First-principles data

According to r2SCAN meta-GGA, Pd₅AuP₂ in Immm, No. 71 has a colour CIELAB (L*) of 78, a colour CIELAB (a*) of 4, a colour CIELAB (b*) of 9 and a colour CIELAB (C*) of 10. At the r2SCAN meta-GGA level, MgPd₄GaAl₂ in R3̄m, No. 166 shows a width of hyperbolic range of 0.00 eV and a mean interband ε2 from 800 to 2500 nm of 14. According to r2SCAN meta-GGA, Ba₄PdCu₃ in Pmm2, No. 25 has a plasma frequency of 3.04 eV, a rms Fermi velocity of 3.83 ×10⁵ m/s, a resistivity times mean free path of 22.7 ×10⁻¹⁶ Ω m², a lowest plasma frequency of 2.13 eV, a highest plasma frequency of 3.67 eV and a resistivity times mean free path along best axis of 17.2 ×10⁻¹⁶ Ω m². At the r2SCAN meta-GGA level, YSc2SnC in P4/mmm shows a nearest neighbours (Sc–C) of 2.28 Å, a nearest neighbours (Y–C) of 2.42 Å and a nearest neighbours (Y–Sn) of 3.23 Å. According to HSE06 hybrid DFT, CaNiGe₂O₆ in P2₁/c, No. 14 has a calculated least direct gap of 4.22 eV. According to r2SCAN meta-GGA, La₂CoNi₃ in R3̄m, No. 166 has a formation energy of -0.1 eV per atom. According to r2SCAN+rVV10, Ba8Cu3In4N5 in Immm has a formation energy of -0.6 eV per atom. According to r2SCAN meta-GGA, Bi4(Te2O10)(IO3)2Cl2 in Cc has a r2SCAN gap without the coupling of 3.53 eV.